formula  symmetry  case  functional  remark  highest zone-center phonon frequency [cm⁻¹]
SrMg$_5$Ga$_2$  No. 71  -  PET-OMAD-S (machine-learned potential)  without LO-TO splitting  267
Ba$_2$CN$_2$H$_2$  No. 164  -  AM05  without LO-TO splitting  2074
KSbF$_6$  No. 148  at the lattice parameters of KUF$_6$  GGA-PBEsol  doubtful; without LO-TO splitting  610
Cu2ZnIn2Se5  Cm  -  GGA-PBEsol  without LO-TO splitting  229
Sc$_2$Pd$_3$Au$_4$  No. 12  -  PET-MAD-S 1.6 (machine-learned potential)  without LO-TO splitting  213
CsTlAg$_2$Br$_4$  No. 23  -  SOGGA  without LO-TO splitting  234
BiGaSeO$_6$  No. 149  -  PET-OMAD-S+D3(BJ) (machine-learned potential)  without LO-TO splitting  694
CaSn$_2$Bi$_2$  No. 166  -  GGA-PBEsol  without LO-TO splitting  145
γ-ZrH  No. 131  (001) biaxial strain, ε = +0.8%  r²SCAN  without LO-TO splitting  1311
cooperite (PtS)  -  (001) biaxial strain, ε = +0.75%  GFN1-xTB (tight binding)  doubtful: it relaxed to a cell whose proportions differ from the given one's by over 8%; without LO-TO splitting  372
Sc$_2$Sb$_2$Se$_3$Te$_3$  No. 44  -  PET-OMat-S (machine-learned potential)  without LO-TO splitting  249
Sc$_4$BSb$_2$  No. 139  -  SevenNet-0 (machine-learned potential)  without LO-TO splitting  648
SrMg$_2$Sb$_2$O$_8$  No. 147  -  GGA-PBEsol  without LO-TO splitting  923
CH3SiNO  Pnma  -  HSE06+D3(BJ)  without LO-TO splitting  2399
TiNi$_2$Al$_5$  No. 139  -  SG4  without LO-TO splitting  370
Cu$_2$ZnBr$_2$I$_2$  No. 1  -  r²SCAN  without LO-TO splitting  195
Pt$_3$Au$_2$Ga$_2$  No. 166  -  PET-OMat-S (machine-learned potential)  without LO-TO splitting  206
TiNbRh$_2$Cu  No. 40  -  MACE-MPA-0 (machine-learned potential)  without LO-TO splitting  275
GeH$_3$BCl$_5$NSi  No. 11  -  rVV10  without LO-TO splitting  2166
ZrSnSe2Te2  P2/m  -  LDA  without LO-TO splitting  228
TiNi$_6$Bi  No. 123  -  MACE-MPA-0 (machine-learned potential)  without LO-TO splitting  270
Hf2Co3NiSi4  P-4m2  -  GGA-PBEsol  without LO-TO splitting  528
BaCaCdSb$_2$  No. 36  -  PET-OMAD-S (machine-learned potential)  without LO-TO splitting  213
KTlIn2ICl3  Pm  -  GGA-PBEsol  without LO-TO splitting  159